DFT results

When Ba2AlNbO6 [Fm-3m] is calculated with r²SCAN, the distance to the next valence band is 0.00 eV.